Calculated properties

Q: What does hybrid DFT (HSE06) give for a (010)-oriented K2BF6 surface in Cm (7.8 Å thick)?
A: The density of states N(E) averaged over approximately E_F ± 0.2 eV is 0.587 states/eV per atom.

Q: What does HSEsol+SOC give for HfTiSi in P4/nmm?
A: The density of states N(E) averaged over approximately E_F ± 0.2 eV is 0.646 states/eV per atom.

Q: What does DFT (r2SCAN) give for a (11-20)-oriented YScPd2Ga2 surface in P-3m1 (8.8 Å thick)?
A: The density of states N(E) averaged over approximately E_F ± 0.2 eV is 0.786 states/eV per atom.

Task: estimate the DFT (r2SCAN) result for a (100)-oriented Sc5AsSe5 surface in C2/m (17.1 Å thick).
Answer: density of states N(E) averaged over approximately E_F ± 0.2 eV 0.428 states/eV per atom

Task: estimate the hybrid DFT (HSE06) result for a (101)-oriented Mg5La4Y surface in P4/mmm (11.4 Å thick).
Answer: density of states N(E) averaged over approximately E_F ± 0.2 eV 0.817 states/eV per atom

Task: estimate the HSEsol result for YNi2Ge in P6_3/mmc.
Answer: density of states N(E) averaged over approximately E_F ± 0.2 eV 0.473 states/eV per atom

Task: estimate the DFT (r2SCAN) result for a (100)-oriented TiFePt2 surface in I4/mmm (5.8 Å thick) (remark: doubtful).
Answer: density of states N(E) averaged over approximately E_F ± 0.2 eV 0.728 states/eV per atom, spin polarization near E_F -45.99 % and maximum local spin moment 3.342 Bohr magnetons

Q: What does HSEsol give for Ti3AgTe6 in R-3?
A: The density of states N(E) averaged over approximately E_F ± 0.2 eV is 0.412 states/eV per atom.

Task: estimate the r2SCAN+SOC result for Sc3Pt2Sn3 in P-62m.
Answer: density of states N(E) averaged over approximately E_F ± 0.2 eV 0.432 states/eV per atom

Task: estimate the r2SCAN+SOC result for a (100)-oriented CaMgPd surface in Pnma (14.5 Å thick).
Answer: density of states N(E) averaged over approximately E_F ± 0.2 eV 0.392 states/eV per atom

Q: What does HISS give for a (001)-oriented La4Pd2Ag5 surface in P2/m (8.9 Å thick)?
A: The density of states N(E) averaged over approximately E_F ± 0.2 eV is 0.622 states/eV per atom.

Task: estimate the DFT (r2SCAN) result for a (001)-oriented Mg5TiIr6 surface in Immm (13.0 Å thick).
Answer: density of states N(E) averaged over approximately E_F ± 0.2 eV 0.434 states/eV per atom